[DFT-r2SCAN] rhombohedral La3Pd4 (space group R-3), H interstitial (H_{i}): interstitial hydrogen binding energy = 0.23 eV, effective volume of one added hydrogen atom = 4.0 Å³, change in the cell's net magnetic moment due to a single hydrogen interstitial = 0.00 μ_B
[DFT-r2SCAN] monoclinic Rb2BaW2O8 (space group C2/c): EST (electron) = 1.21 eV, self-trapped electron level depth = 2.79 eV, E_CBM − E_level for an electron self-trapped on tungsten = 2.79 eV
[PBEsol] In2O3: In2O3 with 1 Al, 1 N and 2 H added, and 1 In removed, in charge state −1, structure 679dda: ΔE vs. initial structure = -3.31 eV
[r2SCAN+rVV10] trigonal Ag2ZrCl6 (space group P-31m): magnetic moment = 0.0 μ_B/atom